Calculated properties

B3LYP run on InAl2GaAs2P2 (Cm) finished: computed band gap = 2.04 eV
DFT-PBEsol run on Sc4RuCo (I422) finished: computed band gap = 0.00 eV